Computed values

one-shot HSE06 on r2SCAN+rVV10 orbitals and geometries run on slab model of the orthorhombic Pca21 HfO2 (111) surface (free-standing, 2 cation layers), polar axis c, in-plane lattice relaxed, with areas as cut, bare, faces named by its polarization as cut (remark: not checked against measurements; the film left that phase as it relaxed, and what it became depends on the search) finished: surface excess energy per unit area relative to the parent crystal, averaged over both sides = 0.852 J/m2, E_rel (reference: bulk monoclinic P21/c) = 669.1 meV per cation
LDA on r2SCAN+rVV10 geometries run on a free-standing (101) film of 4 cation layers cut from polar orthorhombic (Pca21) ZrO2, polar axis c, bare (remark: not checked against measurements; includes the effect of the field from its faces' net charge) finished: surface excess energy per unit area relative to the parent crystal, averaged over both sides = 1.831 J/m2, E_rel (reference: bulk monoclinic P21/c) = 1099.5 meV per cation
one-shot HSE06 on r2SCAN+rVV10 orbitals and geometries run on slab model of the orthorhombic Pca21 Hf0.5Zr0.5O2 (101) surface (free-standing, 8 cation layers), polar axis c, Hf and Zr in alternate planes, with 2 × (OH⁻ added on the positive face and H⁺ added on the negative face) per 37 Å² cell (remark: not checked against measurements; includes the effect of the field from its faces' net charge; it may have no barrier to the lower form; only metastable) finished: surface excess energy per unit area relative to the parent crystal and gaseous H2O at 0 K, averaged over both sides = 1.142 J/m2, E_rel w.r.t. monoclinic P21/c bulk and H2O(g) at 0 K = 394.1 meV per cation, E(products) − E(reactants) per pair of charges put on the faces when the bare slab takes up H2O = -1.518 eV